Computed values

| Formula | Space group | Case | Method | Remark | Result |
|---|---|---|---|---|---|
| Ag2CoAl | P3m1, no. 156 | external pressure of 2.5 GPa | DFT (r2SCAN) | doubtful | average band velocity magnitude at E_F 6.232 10⁵ m/s |
| HgSnSeTe | R3m | - | WC | doubtful | average band velocity magnitude at E_F 8.036 10⁵ m/s |
| B2 IrAl | Pm-3m, no. 221 | - | DFT (r2SCAN) | - | average band velocity magnitude at E_F 5.002 10⁵ m/s; VRH shear modulus G 105.2 GPa; E_Hill 276.7 GPa; single-crystal elastic constant C11 340.5 GPa; single-crystal elastic constant C12 203.9 GPa; single-crystal elastic constant C44 140.5 GPa |
| WGeNi | I4mm, no. 107 | - | DFT-PBE | - | average band velocity magnitude at E_F 2.992 10⁵ m/s |
| LiMgPtSn | F-43m, no. 216 | - | optB88-vdW | doubtful | average band velocity magnitude at E_F 9.559 10⁵ m/s |
| AuInClBr | Amm2, no. 38 | in the unit cell of AgInClBr | rev-vdW-DF2 | - | average band velocity magnitude at E_F 4.769 10⁵ m/s |
| LiMg | P4/mmm, no. 123 | - | DFT-PBE | doubtful | average band velocity magnitude at E_F 9.123 10⁵ m/s |
| PbVN2 | R-3m | - | WC | - | average band velocity magnitude at E_F 4.530 10⁵ m/s |